Relaxed structures from a DFT study of interstitial O at the perfect screw dislocation in Ge (Fd-3m)

They can include metastable forms and reference structures, such as a clean host or a free molecule. Learned potentials proposed many of the starting structures, and made any amorphous part.

The defect in the dipole's cell (Ge576O), relaxed in r2SCAN:
577
Lattice="21.2816 -19.7002 2.0054 20.7081 19.7002 -2.014 0 0 16.0607" pbc="T T T"
Ge 30.172 10.252 -1.004
Ge 27.839 9.477 -0.771
Ge 13.867 6.905 -0.658
Ge 13.871 9.364 -0.723
Ge 25.524 6.194 -0.56
Ge 16.188 10.209 -0.582
Ge 23.176 10.286 -0.566
Ge 25.487 13.591 -0.606
Ge 18.555 6.138 -0.487
Ge 20.869 6.983 -0.477
Ge 20.858 9.443 -0.522
Ge 16.185 12.67 -0.548
Ge 23.167 12.748 -0.514
Ge 18.5 13.509 -0.471
Ge 18.588 3.681 -0.341
Ge 18.474 15.968 -0.335
Ge 20.781 16.823 -0.312
Ge 30.028 0.541 -0.056
Ge 20.717 19.278 -0.056
Ge 14.19 -0.475 0.05
Ge 16.448 0.379 -0.032
Ge 40.806 0.404 0.006
Ge 5.839 0.472 0.085
Ge 25.75 -3.668 0.412
Ge 14.115 -2.938 0.374
Ge 5.715 2.92 0.373
Ge 36.063 3.619 0.395
Ge 33.744 2.751 0.516
Ge 28.069 -2.826 0.555
Ge 8.048 3.671 0.629
Ge 11.826 -6.296 0.747
Ge 11.836 -3.876 0.668
Ge 8.047 6.15 0.732
Ge 30.461 -6.965 0.874
Ge 31.353 6.967 0.876
Ge 10.36 9.422 1.01
Ge 31.357 9.429 0.951
Ge 9.472 -6.987 1.084
Ge 10.361 6.954 1.091
Ge 32.769 -6.141 1.23
Ge 29.004 6.253 1.212
Ge 12.695 10.2 1.234
Ge 32.756 -3.652 1.34
Ge 28.998 3.821 1.284
Ge 26.677 10.291 1.286
Ge 26.674 12.759 1.348
Ge 7.064 -2.775 1.439
Ge 12.754 2.798 1.405
Ge 15.052 6.106 1.398
Ge 17.362 9.403 1.442
Ge 24.35 9.472 1.424
Ge 15.01 13.489 1.446
Ge 22.042 6.168 1.538
Ge 17.371 6.943 1.492
Ge 24.358 7.012 1.458
Ge 19.679 10.244 1.485
Ge 19.669 12.703 1.529
Ge 21.982 13.547 1.519
Ge 4.75 -3.641 1.563
Ge 35.099 -2.932 1.589
O 30.657 0.181 1.608
Ge 26.71 2.918 1.589
Ge 15.072 3.645 1.55
Ge 10.755 -0.568 1.674
Ge 19.762 2.857 1.702
Ge 22.068 3.708 1.677
Ge 21.95 16.004 1.663
Ge 34.944 -0.484 1.871
Ge 26.672 0.459 1.923
Ge 17.54 -0.454 2.037
Ge 24.402 -0.397 1.998
Ge 2.291 0.439 1.987
Ge 12.972 0.37 1.964
Ge 19.841 0.403 1.983
Ge 37.275 0.373 1.985
Ge 6.976 -0.34 2.115
Ge 20.039 -16.841 2.274
Ge 22.345 -15.985 2.297
Ge 22.237 -3.698 2.305
Ge 17.595 -2.911 2.278
Ge 22.321 -13.526 2.433
Ge 19.954 -7.001 2.439
Ge 15.287 -3.756 2.383
Ge 24.545 -2.846 2.35
Ge 37.25 2.822 2.352
Ge 4.544 3.74 2.387
Ge 17.654 -12.768 2.475
Ge 24.636 -12.685 2.51
Ge 17.647 -10.305 2.528
Ge 24.634 -10.224 2.545
Ge 19.965 -9.462 2.484
Ge 15.3 -6.213 2.523
Ge 22.269 -6.157 2.45
Ge 15.332 -13.611 2.566
Ge 26.957 -6.918 2.623
Ge 10.625 -2.893 2.614
Ge 12.985 -9.498 2.735
Ge 26.952 -9.378 2.686
Ge 12.987 -7.047 2.741
Ge 29.311 -3.638 2.702
Ge 32.555 3.643 2.663
Ge 29.295 -6.117 2.818
Ge 9.201 3.007 2.763
Ge 32.548 6.111 2.803
Ge 9.104 0.597 3.047
Ge 30.175 10.264 3.017
Ge 33.977 -7.044 3.231
Ge 8.299 -6.13 3.163
Ge 30.201 3.047 3.246
Ge 11.55 6.114 3.169
Ge 8.315 -3.655 3.283
Ge 30.091 0.634 3.273
Ge 11.553 3.643 3.314
Ge 27.848 7.013 3.281
Ge 13.865 9.398 3.294
Ge 27.845 9.475 3.269
Ge 31.609 -2.841 3.383
Ge 13.873 6.933 3.361
Ge 16.19 10.216 3.432
Ge 23.172 10.278 3.446
Ge 25.483 13.579 3.395
Ge 18.546 6.131 3.525
Ge 25.525 6.2 3.462
Ge 20.863 6.977 3.534
Ge 20.854 9.436 3.49
Ge 16.181 12.675 3.464
Ge 23.164 12.738 3.497
Ge 18.496 13.517 3.544
Ge 36.276 -3.752 3.592
Ge 3.545 -2.837 3.631
Ge 16.264 2.817 3.617
Ge 25.543 3.741 3.594
Ge 38.585 -2.91 3.695
Ge 23.237 2.892 3.708
Ge 18.576 3.671 3.669
Ge 18.471 15.977 3.682
Ge 20.777 16.827 3.706
Ge 38.527 -0.451 3.93
Ge 27.922 -0.368 3.929
Ge 3.381 -0.393 3.983
Ge 21.008 -0.422 4.019
Ge 16.309 0.371 3.989
Ge 23.292 0.438 3.987
Ge 33.952 0.373 4.031
Ge 40.832 0.402 3.986
Ge 20.697 19.281 3.982
Ge 13.99 -0.49 4.099
Ge 5.638 0.459 4.065
Ge 23.522 -16.808 4.275
Ge 18.857 -16.03 4.316
Ge 18.764 -3.732 4.303
Ge 21.069 -2.877 4.28
Ge 18.789 -6.19 4.44
Ge 25.733 -3.652 4.43
Ge 14.112 -2.939 4.388
Ge 5.713 2.922 4.39
Ge 36.069 3.645 4.428
Ge 18.831 -13.569 4.461
Ge 25.808 -13.503 4.52
Ge 21.148 -12.723 4.451
Ge 21.139 -10.262 4.494
Ge 23.458 -9.421 4.537
Ge 16.475 -7.03 4.518
Ge 23.449 -6.959 4.485
Ge 31.77 -0.571 4.505
Ge 14.167 -12.787 4.625
Ge 16.48 -9.489 4.552
Ge 25.768 -6.117 4.584
Ge 11.779 -3.688 4.644
Ge 28.048 -2.802 4.559
Ge 33.751 2.802 4.577
Ge 28.129 -12.687 4.695
Ge 14.165 -10.331 4.692
Ge 28.13 -10.229 4.71
Ge 11.781 -6.168 4.748
Ge 7.992 3.859 4.684
Ge 8.002 6.279 4.763
Ge 30.469 -6.985 4.893
Ge 31.357 6.951 4.884
Ge 30.459 -9.446 4.965
Ge 10.366 9.427 5.027
Ge 31.356 9.418 4.961
Ge 9.466 -6.969 5.11
Ge 10.357 6.967 5.099
Ge 32.823 -6.293 5.229
Ge 32.827 -3.871 5.307
Ge 29.034 6.171 5.255
Ge 12.697 10.206 5.279
Ge 26.659 10.314 5.297
Ge 7.074 -2.817 5.42
Ge 29.031 3.702 5.365
Ge 15.05 6.09 5.409
Ge 24.344 9.472 5.439
Ge 26.657 12.77 5.365
Ge 12.764 2.76 5.451
Ge 17.37 6.937 5.508
Ge 24.348 7.013 5.474
Ge 17.362 9.4 5.455
Ge 19.681 10.243 5.497
Ge 19.673 12.704 5.54
Ge 15.018 13.484 5.47
Ge 21.989 13.55 5.53
Ge 4.755 -3.661 5.563
Ge 35.109 -2.935 5.605
Ge 26.707 2.92 5.612
Ge 15.08 3.623 5.568
Ge 22.034 6.172 5.552
Ge 9.072 0.55 5.688
Ge 19.753 2.859 5.713
Ge 22.06 3.713 5.689
Ge 21.96 16.011 5.673
Ge 35.198 -0.47 5.928
Ge 26.792 0.47 5.924
Ge 17.537 -0.456 6
Ge 6.856 -0.388 5.979
Ge 24.486 -0.391 6.019
Ge 19.82 0.403 5.969
Ge 37.454 0.378 6.01
Ge 12.853 0.325 6.127
Ge 2.289 0.437 6.052
Ge 20.045 -16.844 6.282
Ge 22.351 -15.995 6.306
Ge 22.242 -3.691 6.326
Ge 17.587 -2.911 6.284
Ge 22.326 -13.535 6.445
Ge 15.282 -3.761 6.401
Ge 24.551 -2.839 6.379
Ge 37.281 2.822 6.36
Ge 4.541 3.739 6.399
Ge 17.659 -12.755 6.495
Ge 24.641 -12.693 6.525
Ge 17.65 -10.296 6.545
Ge 19.968 -9.454 6.502
Ge 19.958 -6.995 6.459
Ge 15.3 -6.218 6.53
Ge 22.274 -6.151 6.468
Ge 15.341 -13.595 6.596
Ge 24.632 -10.234 6.559
Ge 26.949 -6.956 6.631
Ge 9.202 2.873 6.63
Ge 12.979 -9.497 6.719
Ge 26.958 -9.421 6.694
Ge 12.978 -7.036 6.705
Ge 29.274 -3.673 6.693
Ge 32.51 3.636 6.709
Ge 29.275 -6.143 6.827
Ge 10.626 -3.021 6.777
Ge 32.525 6.112 6.83
Ge 30.171 10.254 7.027
Ge 31.764 -0.653 7.057
Ge 10.725 -0.612 7.062
Ge 8.277 -6.126 7.188
Ge 11.53 6.108 7.178
Ge 33.981 -7.04 7.297
Ge 8.275 -3.657 7.331
Ge 31.632 -3.063 7.259
Ge 11.513 3.634 7.298
Ge 27.829 7.043 7.258
Ge 13.874 9.358 7.305
Ge 27.834 9.49 7.26
Ge 30.199 2.874 7.374
Ge 13.869 6.901 7.371
Ge 16.19 10.205 7.448
Ge 25.486 13.593 7.422
Ge 18.553 6.14 7.542
Ge 25.52 6.199 7.472
Ge 20.856 9.444 7.508
Ge 23.174 10.288 7.463
Ge 16.188 12.666 7.482
Ge 23.166 12.749 7.516
Ge 36.284 -3.759 7.603
Ge 3.566 -2.84 7.636
Ge 16.281 2.827 7.644
Ge 25.532 3.741 7.613
Ge 20.867 6.985 7.552
Ge 18.503 13.507 7.559
Ge 38.588 -2.911 7.72
Ge 23.225 2.894 7.717
Ge 18.586 3.682 7.688
Ge 18.478 15.966 7.696
Ge 20.784 16.822 7.718
Ge 33.889 0.322 7.902
Ge 38.551 -0.457 8
Ge 3.519 -0.391 8.005
Ge 20.97 -0.422 8.016
Ge 27.848 -0.393 8.034
Ge 16.446 0.38 7.996
Ge 23.265 0.437 7.967
Ge 40.826 0.406 8.03
Ge 20.722 19.278 7.976
Ge 14.189 -0.474 8.078
Ge 5.838 0.471 8.114
Ge 23.515 -16.806 8.3
Ge 18.876 -16.02 8.328
Ge 18.753 -3.727 8.316
Ge 21.058 -2.876 8.292
Ge 30.065 0.549 8.329
Ge 25.746 -3.667 8.444
Ge 14.115 -2.938 8.403
Ge 5.714 2.92 8.403
Ge 36.077 3.625 8.429
Ge 18.842 -13.563 8.473
Ge 25.81 -13.503 8.545
Ge 21.155 -12.72 8.462
Ge 21.143 -10.262 8.507
Ge 16.465 -7.03 8.535
Ge 23.45 -6.962 8.5
Ge 18.78 -6.187 8.455
Ge 14.149 -12.775 8.644
Ge 16.473 -9.49 8.569
Ge 23.46 -9.421 8.55
Ge 25.77 -6.128 8.595
Ge 28.064 -2.822 8.593
Ge 33.763 2.758 8.555
Ge 14.146 -10.307 8.706
Ge 11.836 -3.875 8.698
Ge 8.047 3.669 8.659
Ge 28.123 -12.668 8.762
Ge 28.126 -10.215 8.756
Ge 11.826 -6.295 8.777
Ge 8.046 6.147 8.763
Ge 30.466 -6.979 8.905
Ge 31.35 6.973 8.907
Ge 30.463 -9.445 8.983
Ge 10.361 9.415 9.043
Ge 31.358 9.434 8.981
Ge 9.472 -6.985 9.114
Ge 10.361 6.949 9.122
Ge 28.996 6.279 9.243
Ge 32.79 -6.201 9.263
Ge 28.988 3.857 9.319
Ge 12.701 10.18 9.271
Ge 26.672 10.302 9.316
Ge 32.796 -3.735 9.365
Ge 12.754 2.799 9.436
Ge 15.051 6.108 9.43
Ge 26.672 12.766 9.378
Ge 7.063 -2.774 9.469
Ge 17.372 6.943 9.524
Ge 24.353 7.016 9.488
Ge 17.362 9.402 9.474
Ge 24.348 9.476 9.454
Ge 19.679 10.244 9.516
Ge 15.016 13.479 9.479
Ge 4.748 -3.64 9.592
Ge 35.118 -2.945 9.619
Ge 26.708 2.92 9.619
Ge 15.072 3.646 9.582
Ge 22.038 6.171 9.568
Ge 19.668 12.703 9.562
Ge 21.982 13.547 9.55
Ge 10.755 -0.567 9.703
Ge 19.757 2.859 9.733
Ge 22.062 3.711 9.708
Ge 21.949 16.004 9.696
Ge 35.036 -0.492 9.906
Ge 26.634 0.455 9.948
Ge 24.374 -0.398 10.027
Ge 2.294 0.439 10.019
Ge 12.972 0.37 9.994
Ge 19.829 0.404 10.014
Ge 37.339 0.373 10.013
Ge 17.532 -0.453 10.067
Ge 6.973 -0.34 10.145
Ge 20.045 -16.839 10.303
Ge 22.349 -15.984 10.326
Ge 22.233 -3.7 10.335
Ge 17.592 -2.91 10.309
Ge 15.285 -3.755 10.414
Ge 24.538 -2.845 10.38
Ge 37.265 2.822 10.382
Ge 4.545 3.74 10.418
Ge 22.322 -13.525 10.463
Ge 17.658 -12.765 10.506
Ge 24.637 -12.686 10.54
Ge 19.966 -9.461 10.514
Ge 19.954 -7.001 10.47
Ge 22.268 -6.157 10.48
Ge 15.338 -13.607 10.598
Ge 17.648 -10.304 10.558
Ge 24.634 -10.225 10.575
Ge 15.3 -6.212 10.553
Ge 10.625 -2.892 10.644
Ge 26.951 -9.383 10.716
Ge 26.955 -6.925 10.651
Ge 29.311 -3.658 10.723
Ge 32.55 3.646 10.686
Ge 12.985 -9.496 10.765
Ge 12.987 -7.046 10.771
Ge 29.294 -6.131 10.845
Ge 9.201 3.006 10.794
Ge 32.546 6.115 10.832
Ge 30.096 0.598 10.951
Ge 30.174 10.27 11.046
Ge 9.103 0.597 11.078
Ge 8.298 -6.127 11.193
Ge 30.2 3.009 11.238
Ge 11.55 6.113 11.202
Ge 33.989 -7.072 11.271
Ge 8.315 -3.653 11.313
Ge 11.553 3.642 11.346
Ge 27.838 7.034 11.306
Ge 13.865 9.396 11.335
Ge 27.841 9.49 11.298
Ge 31.635 -2.929 11.367
Ge 13.874 6.931 11.398
Ge 25.483 13.579 11.428
Ge 25.521 6.204 11.49
Ge 20.853 9.436 11.522
Ge 16.19 10.214 11.466
Ge 23.171 10.279 11.479
Ge 16.181 12.672 11.501
Ge 23.164 12.739 11.529
Ge 36.284 -3.763 11.625
Ge 16.263 2.818 11.65
Ge 25.536 3.745 11.617
Ge 18.546 6.131 11.557
Ge 20.862 6.977 11.566
Ge 18.496 13.516 11.578
Ge 38.591 -2.914 11.728
Ge 3.545 -2.838 11.663
Ge 23.232 2.894 11.736
Ge 18.575 3.672 11.701
Ge 18.469 15.976 11.719
Ge 20.775 16.826 11.741
Ge 27.97 -0.344 11.899
Ge 38.546 -0.457 11.973
Ge 3.38 -0.393 12.017
Ge 20.994 -0.422 12.049
Ge 16.308 0.372 12.022
Ge 23.273 0.439 12.014
Ge 34.006 0.375 12.013
Ge 40.843 0.401 12.024
Ge 20.695 19.28 12.024
Ge 13.989 -0.489 12.131
Ge 5.638 0.459 12.098
Ge 31.801 -0.596 12.221
Ge 23.522 -16.808 12.306
Ge 18.868 -16.026 12.347
Ge 18.762 -3.732 12.334
Ge 21.067 -2.877 12.31
Ge 14.112 -2.938 12.419
Ge 5.713 2.922 12.421
Ge 18.836 -13.566 12.491
Ge 21.152 -12.72 12.481
Ge 21.142 -10.259 12.524
Ge 16.475 -7.029 12.548
Ge 23.453 -6.955 12.514
Ge 18.789 -6.19 12.471
Ge 25.744 -3.642 12.452
Ge 36.076 3.646 12.455
Ge 25.808 -13.503 12.551
Ge 16.48 -9.489 12.582
Ge 23.461 -9.417 12.567
Ge 25.773 -6.11 12.612
Ge 28.061 -2.78 12.571
Ge 33.761 2.8 12.587
Ge 14.167 -12.786 12.654
Ge 28.129 -12.689 12.725
Ge 14.165 -10.33 12.722
Ge 28.129 -10.232 12.74
Ge 11.779 -3.687 12.674
Ge 7.992 3.859 12.716
Ge 11.781 -6.166 12.778
Ge 8.002 6.279 12.794
Ge 30.466 -6.99 12.923
Ge 31.356 6.959 12.908
Ge 30.458 -9.45 12.996
Ge 31.356 9.423 12.989
Ge 9.466 -6.965 13.14
Ge 10.356 6.969 13.131
Ge 10.364 9.43 13.059
Ge 32.823 -6.308 13.256
Ge 32.83 -3.892 13.335
Ge 29.031 3.709 13.347
Ge 29.033 6.176 13.259
Ge 12.692 10.216 13.316
Ge 26.66 10.313 13.332
Ge 15.051 6.09 13.444
Ge 26.658 12.77 13.399
Ge 7.074 -2.816 13.451
Ge 12.764 2.76 13.483
Ge 17.37 6.937 13.541
Ge 24.349 7.012 13.505
Ge 17.363 9.399 13.488
Ge 24.344 9.472 13.471
Ge 19.682 10.243 13.53
Ge 15.012 13.488 13.503
Ge 4.755 -3.661 13.596
Ge 35.106 -2.94 13.629
Ge 26.709 2.924 13.627
Ge 15.081 3.623 13.602
Ge 22.034 6.172 13.583
Ge 19.673 12.703 13.573
Ge 21.99 13.55 13.562
Ge 9.072 0.55 13.719
Ge 19.754 2.859 13.745
Ge 22.06 3.713 13.72
Ge 21.96 16.011 13.706
Ge 26.8 0.472 13.908
Ge 17.537 -0.456 14.034
Ge 35.178 -0.475 13.957
Ge 6.857 -0.388 14.01
Ge 24.491 -0.39 14.022
Ge 19.821 0.403 14.004
Ge 37.44 0.372 14.038
Ge 2.288 0.436 14.089
Ge 12.853 0.325 14.159
Ge 20.048 -16.845 14.315
Ge 22.353 -15.994 14.338
Ge 17.587 -2.911 14.315
Ge 15.283 -3.76 14.432
Ge 22.246 -3.689 14.353
Ge 24.558 -2.836 14.403
Ge 37.277 2.817 14.391
Ge 4.541 3.74 14.431
Ge 22.327 -13.534 14.477
Ge 17.661 -12.754 14.524
Ge 19.97 -9.453 14.532
Ge 19.96 -6.994 14.489
Ge 22.276 -6.149 14.498
Ge 15.343 -13.593 14.624
Ge 24.642 -12.692 14.556
Ge 17.652 -10.294 14.575
Ge 24.633 -10.233 14.589
Ge 15.301 -6.217 14.56
Ge 12.979 -9.494 14.748
Ge 26.958 -9.419 14.724
Ge 12.979 -7.034 14.735
Ge 26.95 -6.953 14.659
Ge 29.268 -3.666 14.703
Ge 9.202 2.874 14.661
Ge 32.525 3.655 14.722
Ge 10.627 -3.021 14.808
Ge 31.728 -0.634 14.773
Ge 29.273 -6.136 14.853
Ge 32.53 6.125 14.852
Ge 10.725 -0.612 15.094
Ge 8.278 -6.126 15.219
Ge 31.614 -3.014 15.24
Ge 11.529 6.109 15.209
Ge 33.971 -7.024 15.339
Ge 30.204 2.927 15.343
Ge 11.512 3.635 15.329
Ge 27.838 7.025 15.285
Ge 8.276 -3.657 15.362
Ge 36.271 -3.755 15.636
Ge 25.538 3.736 15.637
Ge 3.566 -2.84 15.668
Ge 16.282 2.825 15.675
Ge 23.231 2.892 15.745
Ge 38.577 -2.909 15.753
Ge 33.797 0.315 15.888
Ge 38.521 -0.455 16.04
Ge 3.521 -0.392 16.039
Ge 20.986 -0.421 16.045
Ge 27.812 -0.409 16.029
Ge 23.289 0.435 15.993
Ge 23.515 -16.806 16.333
Ge 18.757 -3.725 16.345
Ge 21.063 -2.875 16.321
Ge 18.872 -16.023 16.358
Ge 18.84 -13.565 16.503
Ge 21.154 -12.721 16.492
Ge 21.143 -10.263 16.538
Ge 23.45 -6.962 16.53
Ge 18.782 -6.185 16.485
Ge 25.81 -13.501 16.576
Ge 16.475 -9.487 16.599
Ge 23.46 -9.421 16.581
Ge 16.467 -7.028 16.565
Ge 25.771 -6.129 16.624
Ge 14.153 -12.769 16.672
Ge 14.148 -10.302 16.735
Ge 28.124 -12.664 16.793
Ge 28.126 -10.21 16.787
Ge 30.462 -9.434 17.013
